Formula, Symmetry, Functional, min. optical phonon freq. at Γ (imag. as negative) [cm-1]
Ru3IrSi4, No. 6, MACE-MPA-0 (machine-learned potential), 93.35
AlInCu2O4, No. 164, SevenNet-l3i5+D3(BJ) (machine-learned potential), 51.51